First-principles data

With r²SCAN, we obtain for BiAlScLiO6 [R3, rhombohedral] (uniaxial strain ∥ [1-100]: +1.5%) an atomic volume of 11.0 Å³/atom.
Calculations on Al3As2Sb [I-4m2] (+0.75% biaxial strain in the (110) plane) with r²SCAN yield a lattice strain perpendicular to the (110) planes of -0.711 %.
With PET-OMAD-S (machine-learned potential), we obtain for β-Lu2Si2O7 a bulk modulus B of 141 GPa.
Calculations on ZrYF6 [Fm-3m, cubic] (uniaxial strain ∥ [110]: +1%) with OFR2 yield a D(E) averaged from about 0.2 eV below to about 0.2 eV above E_F of 0.953 states/eV per atom.
With r²SCAN, we obtain for Ta6O [C2/m, monoclinic] (pressure: 5 GPa) a longest O–X distance (X = first-shell neighbor) of 2.243 angstrom and a volume strain ε_V of -2.080 %.
Calculations on Au2BaP4 [Fddd, orthorhombic] (biaxially strained by -1% in the (010) plane) with evGW0@r²SCAN (remark: doubtful: the k-points may have missed a band edge, or a crossing of bands) yield a computed energy band gap of 0.72 eV.
Calculations on Ga2ZnMgSr [I-4m2, tetragonal] (pressure: 3 GPa) with r²SCAN yield a unit-cell parameter a of 4.320 angstrom, a c of 11.13 angstrom, a mass density of 5.064 g/cm^3, a mean nearest-neighbour distance of 2.717 angstrom, a minimum distance from Sr to its nearest neighbors of 3.299 angstrom and a longest Sr–X distance (X = first-shell neighbor) of 3.523 angstrom.
Calculations on ordered In0.2Ga0.8P0.6As0.4 [R3m, rhombohedral] (+1.5% uniaxial deformation along [11-20], cell otherwise fixed) with r²SCAN (remark: without LO-TO splitting) yield a highest Γ-point phonon frequency of 376 cm-1.
Calculations on Ga2Li2ScCa [P-3m1, trigonal] (biaxially strained by +3% in the (0001) plane) with GGA-PBEsol yield a D(E) averaged from about 0.2 eV below to about 0.2 eV above E_F of 0.656 states/eV per atom, a total energy per atom referenced to zero strain of 12.25 meV atom⁻¹ and a mean in-plane normal stress in the tension-positive convention of 3.026 GPa.
With HSEsol, we obtain for Cu6Y2B [Fm-3m, cubic] an atomic volume of 14.8 Å³/atom.
With HSE, we obtain for NbTlO3 [P4mm, tetragonal] a formation enthalpy of -2.20 eV per atom.
Calculations on Al3Ag2 [P-3m1, trigonal] with r²SCAN yield a computed energy band gap of 0.00 eV.
With rev-vdW-DF2, we obtain for BSe [R-3m, rhombohedral] (pressure: 1 GPa) an atomic volume of 15.9 Å³/atom.
Calculations on MnW3V8 [P-4m2] with GGA-PBEsol yield an atomic volume of 13.6 Å³/atom.
With r²SCAN, we obtain for Cs2TaSI5 [I4mm] a formation enthalpy of -1.34 eV per atom.
With r²SCAN, we obtain for BaCaZnAs2 [Cmc21] a mass density of 4.880 g/cm^3, a mean nearest-neighbour distance of 2.797 angstrom, a unit-cell parameter a of 4.345 angstrom, a b-axis length of 17.29 angstrom, a c of 7.113 angstrom and an average distance from As to its 2 nearest neighbors of 2.618 angstrom.
Calculations on AgMgSr2 [P4mm, tetragonal] with OFR2 yield a computed energy band gap of 0.00 eV.
Calculations on TiZrSi [Ima2, orthorhombic] with r²SCAN yield an electrical resistivity at 300 K of 28.2 uOhm cm.
Calculations on Li3MgZn6Al2 [R3m] with r²SCAN yield a mass density of 4.261 g/cm^3, a mean nearest-neighbour distance of 2.706 angstrom, a unit-cell parameter a of 5.128 angstrom, a c of 25.23 angstrom, an average distance from Mg to its 16 nearest neighbors of 3.052 angstrom and an average distance from Li to its 16 nearest neighbors of 3.042 angstrom.
Calculations on Pt5Ag2 [I4/mmm, tetragonal] with GGA-PBEsol yield an elastic modulus C33 of 267.0 GPa, an elastic modulus C44 of 78.15 GPa, a VRH Poisson's ratio of 0.369, a longitudinal sound velocity v_l (polycrystalline) of 4.067 km/s, a transverse sound velocity v_t of the polycrystalline aggregate of 1.853 km/s and a Θ_D (elastic) of 249.8 K.
With r²SCAN, we obtain for Zn2Ba2O2SeTe [P3m1, trigonal] an orientationally averaged effective hole mass (harmonic average) of 0.360 m0.
With r²SCAN, we obtain for BiSrCsBr6 [P312, trigonal] a unit-cell parameter a of 7.726 angstrom, a c of 7.874 angstrom, a mass density of 3.708 g/cm^3 and a mean nearest-neighbour distance of 2.986 angstrom.
Calculations on Al9Nb2Ti [Fmmm, orthorhombic] with HSE yield an atomic volume of 15.7 Å³/atom.
With HSE, we obtain for CoRuTa [P63/mmc, hexagonal] (pressure: 3 GPa) a D(E) averaged from about 0.2 eV below to about 0.2 eV above E_F of 0.366 states/eV per atom.
Calculations on NiPtPd8Bi2 [C2/m] (at 3 GPa) with GGA-PBEsol yield a D(E) averaged from about 0.4 eV below to about 0.4 eV above E_F of 0.864 states/eV per atom.
With HSE, we obtain for SnZrO4 [Cmmm, orthorhombic] a computed energy band gap of 3.88 eV.
With PET-OMat-S (machine-learned potential), we obtain for SnNbHf2 [P4/mmm, tetragonal] a Voigt–Reuss–Hill shear modulus of 47.15 GPa, a Young's modulus (Voigt–Reuss–Hill average) of 125.1 GPa, an elastic modulus C11 of 158.8 GPa, an elastic modulus C12 of 130.6 GPa, an elastic modulus C13 of 73.38 GPa and an elastic modulus C33 of 211.4 GPa.
Calculations on Sn3Si2Ge [Imm2, orthorhombic] (biaxially strained by -0.5% in the (001) plane) with LAK yield a computed energy band gap of 0.78 eV.
Calculations on Pt2VSe4Te2 [C2/m, monoclinic] with rVV10 yield a formation enthalpy of -0.33 eV per atom.
Calculations on YCuIn [P63/mmc] with GGA-PBEsol yield a D(E) averaged from about 0.2 eV below to about 0.2 eV above E_F of 0.631 states/eV per atom, a Voigt–Reuss–Hill shear modulus of 43.35 GPa, a Young's modulus (Voigt–Reuss–Hill average) of 110.0 GPa, an elastic modulus C11 of 158.3 GPa, an elastic modulus C12 of 67.80 GPa and an elastic modulus C13 of 51.46 GPa.
Calculations on YKO2 [P63/mmc, hexagonal] with LDA (VWN) yield a computed energy band gap of 4.01 eV.
With r²SCAN, we obtain for HfAuCuIn [F-43m] (remark: without LO-TO splitting) a highest Γ-point phonon frequency of 142 cm-1.